Simulation summary

| formula | space group | system | expt. | method | remark | result |
|---|---|---|---|---|---|---|
| 1T-SnSe2 | P-3m1 | - | band gap = 1.0 eV (CdI2 type (C6), indirect) | GW (G₀W₀@HSE06) | - | computed band gap 1.45 eV |
| Sr3Al2As3P | C2, #5 | uniaxial strain ∥ [100]: +2.4%, transverse dimensions constant | - | BEEF-vdW | - | energy relative to the unstrained cell 3.692 meV/atom; uniaxial stress, positive in tension 1.793 GPa |
| ScTl2InCl6 | R3, #146 | uniaxial strain ε = +1.5% along [1-100] | - | LC-ωPBE | - | computed band gap 8.49 eV |
| HfTiFe4 | F-43m, #216 | - | - | HSE06 | doubtful | magnetic moment 1.31 μB/atom |
| Sr2AlNbO6 (strontium aluminum niobate) | Fm-3m, #225 | - | - | PET-OMat-S (machine-learned potential) | - | volume 12.2 Å³/atom |
| Cd7S3Te4 | Imm2 | - | - | MACE-MPA-0 (machine-learned potential) | - | lowest optical phonon at the zone centre (negative if imaginary) 23.16 cm⁻¹ |
| Pd2NiSn | Fm-3m, #225 | - | - | r2SCAN | - | density of states within about 0.2 eV of the Fermi level 0.562 states/eV per atom; mean Fermi velocity 6.186 10⁵ m/s |
| AuSn2 | R-3m, #166 | shear strain of +0.75% between the [11-20] and [0001] directions | - | HSE06 | without LO-TO splitting | highest zone-center phonon 104 cm-1 |
| beta-cristobalite SiO2 | I-42d | +0.8% biaxial strain in the (001) plane | - | BEEF-vdW | - | energy relative to the unstrained cell 0.044 meV/atom; mean in-plane stress, positive in tension 0.371 GPa |
| MgYAu2Cd2 | P-3m1, #164 | +1.5% (0001) biaxial strain | - | AM05 | - | volume 21.0 Å³/atom |
| Mg5InZn | P4/mmm, #123 | - | - | optB86b-vdW | - | formation energy -0.03 eV/atom |
| Si4CGe3 | P3m1, #156 | - | - | r2SCAN | - | density of states within about 0.2 eV of the Fermi level 0.103 states/eV per atom |
| TaNbN | P31m, #157 | - | - | r2SCAN | - | density of states within about 0.2 eV of the Fermi level 0.349 states/eV per atom |
| MgZnO2 | P3m1, #156 | SL with (m, n) = (3, 3) | - | PBEsol | - | volume 11.9 Å³/atom |
| CoAl2 | Fm-3m, #225 | - | - | EAM (force field) | - | volume 16.8 Å³/atom |
| AgGaSe2O8 | C2/m | -3% biaxial strain in the (001) plane | - | r2SCAN | - | longest distance from Se to its first shell of neighbours 1.660 Å; strain normal to the (001) plane 2.492 % |